Computed values

| Formula | Space group | System | Theory | Remark | Result |
|---|---|---|---|---|---|
| ZnMg6Se3Te4 | R3m, rhombohedral | - | r2SCAN-L | - | hole mass (harmonic mean over directions) 0.528 m_e |
| RhLi2Sb | F-43m, cubic | - | DFT (PBEsol) | doubtful: two programs disagree under PBEsol | phonon-limited resistivity at 300 K 15 μΩ cm |
| AlRh2Si2 | P-3m1, trigonal | - | HSE06 hybrid DFT | - | formation energy -0.9 eV per atom |
| NaBSiS4 | I-4, tetragonal | - | DFT (PBEsol) | - | bulk modulus 44 GPa |
| AlAg2Sr2 | Immm, orthorhombic | - | TM | - | volume 26 Å³ per atom |
| GaPtLa2 | Amm2, orthorhombic | - | r2SCAN meta-GGA | without LO-TO splitting | highest zone-center phonon 154 cm⁻¹ |
| Tl4BiSb3 | I4/mmm | on the lattice of In4BiSb3 | rVV10 | - | density of states within about 0.2 eV of the Fermi level 0.505 states/eV per atom |
| CuNa2KO2 | I4/mmm, tetragonal | - | LAK | doubtful: it includes the strain energy of another functional's geometry | formation energy -1.3 eV per atom |
| GaAlIn4P2As4 | Cm, monoclinic | ε_biax = +0.75% in the (001) plane | r2SCAN meta-GGA | - | lowest optical phonon at the zone centre (negative if imaginary) 46.99 cm⁻¹ |
| YLaCa2 | P4mm, tetragonal | - | DFT-LDA | - | volume 34 Å³ per atom |
| RuB | P6_3/mmc, hexagonal | - | RPA@r2SCAN | - | formation energy -0.2 eV per atom |
| Zn4CdTe5 | P3m1, trigonal | ε_biax = -2% in the (0001) plane | r2SCAN meta-GGA | - | volume 29 Å³ per atom |